First-principles data

monoclinic Ta3Nb8 (0 0 1) surface in C2/m, 18.6 Å film | SOGGA | vacuum work function: 3.8 eV
tetragonal Cu3Ge (1 0 0) surface in I4/mmm, 3.7 Å film | HISS | vacuum work function: 4.4 eV [experiment: Cu3Ge (ε1, orthorhombic, Pmmn): work function 4.47 eV (film, epitaxial on c-plane sapphire, average, calibrated against HOPG, KPFM)]
monoclinic Ca2Mg3Au2Ga (0 1 0) surface in Cm, 4.4 Å film | r²SCAN | vacuum work function: 3.1 eV
Sr3Zn2Sn4, (110)-cut slab, about 9 Å thick (on the ordered crystal's own axes), with Ge for the outermost Sn | HSE06 | vacuum work function: 3.1 eV
tetragonal SrRhGa (1 0 1) surface in P4/nmm, 7.5 Å film | r2SCAN+SOC | vacuum work function: 3.6 eV
CuSe2 in P63/mmc, (10-10) surface, 9.8 Å film | SCAN+rVV10 | vacuum work function: 5.3 eV
hexagonal Cu6InSn (11-20) surface in P-6m2, 10.9 Å film | r²SCAN | vacuum work function: 4.3 eV
tetragonal Zr2O (0 0 1) surface in P42/mnm, 8.1 Å film | HSE12s | vacuum work function: 3.3 eV
WRu5 in P-62m, (10-10) surface, 8.2 Å film | r²SCAN | vacuum work function: 4.4 eV
trigonal Co4NiCu (11-20) surface in P3m1, 7.4 Å film | vdW-DF | vacuum work function: 4.0 eV
tetragonal SrAg2GaGe (1 0 0) surface in I4mm, 6.7 Å film | HSE06 | vacuum work function: 3.8 eV
rhombohedral SrMg2Zn2In2 (11-20) surface in R-3m, 6.9 Å film | GAM | vacuum work function: 3.6 eV
rhombohedral ScZrPSe (11-20) surface in R3m, 5.5 Å film | r²SCAN | vacuum work function: 3.6 eV
tetragonal HfMo2Ga2 (1 0 0) surface in P4/mbm, 10.3 Å film | PBEsol | vacuum work function: 4.4 eV
tetragonal IrNiCu2 (1 1 0) surface in P4mm, 5.5 Å film | LDA | vacuum work function: 5.0 eV
tetragonal Sn3AsTe2 (1 1 0) surface in I4/mmm, 12.1 Å film | PBEsol | vacuum work function: 4.4 eV
hexagonal BaNi3 (11-20) surface in P63/mmc, 10.2 Å film | PBEsol | vacuum work function: 3.2 eV
monoclinic Rb2Li2PbO4 (0 1 0) surface in C2/m, 5.1 Å film | PBEsol | vacuum work function: 3.7 eV
orthorhombic HfNbN2 (0 1 0) surface in Pbcm, 10.5 Å film | r²SCAN | vacuum work function: 3.6 eV
HfIrIn in P-62m, (10-10) surface, 15.5 Å film | HSE06 | vacuum work function: 4.2 eV
tetragonal Ni3AgAl4 (1 1 0) surface in P4/mmm, 10.2 Å film | PBEsol | vacuum work function: 4.7 eV
tetragonal Ag3Te2 (0 0 1) surface in P-421m, 15.4 Å film | MS-B86bl | vacuum work function: 4.9 eV
Y3CuZn2 in P4/mmm, (101) surface, 13.2 Å film | SG4 | vacuum work function: 3.4 eV
monoclinic CaMg3Zn (0 1 0) surface in P21/m, 8.5 Å film | r2SCAN+D3(BJ) | vacuum work function: 3.4 eV